compound  space group  functional  energy separation between the two highest valence bands [eV]
Dy$_{2}$O$_{2}$(CN$_{2}$)  P$\bar{3}$m1  r2SCAN  0.00
Li$_{4}$Ca$_{2}$ThAs$_{4}$  Immm  r2SCAN  0.42
BaZn$_{2}$Hf$_{2}$O$_{7}$  I4/mmm  r2SCAN  0.00
Tb$_{2}$SiO$_{4}$Se  Pbcm  r2SCAN  0.00
C$_{26}$H$_{20}$N$_{6}$  P$\bar{1}$  r2SCAN+rVV10  1.03
KNaIn$_{2}$Br$_{6}$  R3  r2SCAN+rVV10  1.40
KAgZnBr$_{4}$  P2$_{1}$/m  r2SCAN+rVV10  0.22
LiAgV$_{2}$O$_{4}$F$_{4}$  P2/c  r2SCAN  0.00
NaInF$_{3}$  C2/m  r2SCAN  2.64
CuSnAsS$_{4}$  Imma  r2SCAN  0.14
C$_{13}$H$_{13}$NOS  Pc  r2SCAN+rVV10  0.00
RbKNaCl$_{3}$  P2$_{1}$/m  r2SCAN+rVV10  0.00
Ag$_{2}$AuAsS$_{4}$  I$\bar{4}$  r2SCAN  0.00
C$_{4}$H$_{6}$Cl$_{4}$Cu$_{4}$N$_{4}$  P2$_{1}$/c  r2SCAN+rVV10  0.00
KNa2Mg2H7  I4/mmm  r2SCAN+rVV10  0.00
Hf(HPO$_{3}$)$_{2}$  P$\bar{3}$m1  r2SCAN+rVV10  0.28